Calculated properties

When Mg6Au5As (Immm) is calculated with DFT-r2SCAN, the ratio of absorption cross-section to particle volume for a small sphere suspended in water at wavelengths of 400 to 700 nm is 13 μm²/μm³ and the ratio of absorption cross-section to particle volume for a small sphere suspended in water at wavelengths of 700 to 1350 nm is 2.0 μm²/μm³.
When Sc2RhPt (P4/mmm) is calculated with DFT-r2SCAN, the Fermi-level DOS projected onto Sc 3d orbitals (per eV per Sc atom) is 0.37, the Fermi-level DOS projected onto Rh 4d orbitals (per eV per Rh atom) is 0.42 and the Fermi-level DOS projected onto Pt 5d orbitals (per eV per Pt atom) is 0.24.
When Ag4TiS5 (I4) is calculated with r2SCAN shifted to the HSE06 gap, the ordinary index no at 589 nm (E ⊥ c) is 2.99 and the refractive index at 589 nm for light polarized along c is 3.74.
When Nb2Pd2Pt (Immm, No. 71) is calculated with DFT-r2SCAN, the interband ε2 at 3 eV is 22 and the interband ε2 at 5 eV is 12.
We ran DFT-r2SCAN on Ti3Sb2 (Pnma, No. 62) and found that its calculated E_gap with SO coupling is 0.00 eV.
When Sr2CuTe2F2 (P-4m2, No. 115) is calculated with DFT-r2SCAN, the interband ε2 at 3 eV is 0.41 and the interband ε2 at 5 eV is 9.0.
When CdZrWO6 (P42nm, No. 102) is calculated with r2SCAN shifted to the HSE06 gap, the E_onset (direct absorption, α = 1/μm) is 4.11 eV, the calculated onset–gap separation (E_onset − E_gap) is 0.35 eV, the E_onset (direct absorption, α = 10/μm) is 4.21 eV, the direct optical absorption coefficient α at λ = 589 nm is 0.00 per μm and the limiting efficiency of a 0.5-micrometre-thick solar cell based on the direct absorption spectrum is 0.0 %.
When LaPtZn2Ge (Imm2, No. 44) is calculated with DFT-r2SCAN, the average Bader volume of La is 21.9 Å³, the average Bader volume of Pt is 24.0 Å³, the average Bader volume of Zn is 15.4 Å³ and the average Bader volume of Ge is 19.7 Å³.
We ran DFT-r2SCAN on Pd16Se7 (I-43m, No. 217) and found that its bare intraband plasma frequency ħω_p is 2.01 eV, its lowest plasmon excitation energy is 15.73 eV, its −ε′/ε″ (633 nm) is 0.10, its solar absorptance of an opaque sample is 46 %, its visible transmittance T_vis at a film thickness of 10 nm is 35 % and its average imaginary part of the interband relative permittivity (800–2500 nm) is 35.
When LuOs2 (P63/mmc) is calculated with DFT-r2SCAN, the bare intraband plasma frequency ħω_p is 4.03 eV, the smallest eigenvalue of the unscreened plasma frequency tensor is 3.31 eV, the lowest plasmon excitation energy is 16.27 eV, the −ε′/ε″ (633 nm) is 0.06, the solar absorptance of an opaque sample is 37 % and the visible transmittance T_vis at a film thickness of 10 nm is 15 %.
When Ca2Pd2Au15 (R-3m, No. 166) is calculated with DFT-r2SCAN, the ratio of absorption cross-section to particle volume for a small sphere suspended in water at wavelengths of 400 to 700 nm is 23 μm²/μm³ and the ratio of absorption cross-section to particle volume for a small sphere suspended in water at wavelengths of 700 to 1350 nm is 5.3 μm²/μm³.
When CaCdBr4 (C2/m) is calculated with r2SCAN+rVV10, the ΔHf is -1.7 eV per atom.
When Cs6AuH3F2 (C2/m) is calculated with r2SCAN+rVV10, the electron effective mass me* along the b direction is 0.27 m₀, the effective electron mass in the c direction is 0.54 m₀ and the electron effective mass perpendicular to the bc plane is 7.9 m₀.
We ran DFT-r2SCAN on BaRhGa6 (P4/mmm, No. 123) and found that its bare intraband plasma frequency ħω_p is 4.91 eV, its smallest eigenvalue of the unscreened plasma frequency tensor is 3.45 eV, its lowest plasmon excitation energy is 12.71 eV, its −ε′/ε″ (633 nm) is 0.49, its solar absorptance of an opaque sample is 36 % and its visible transmittance T_vis at a film thickness of 10 nm is 29 %.
When gamma-MgH2 (Pbcn, No. 60) is calculated with DFT-r2SCAN, the E(VB) − E(VB−1) is 0.19 eV.
When BaPd4Ag8 (I4/mmm, No. 139) is calculated with DFT-r2SCAN, the ΔHf is -0.2 eV per atom.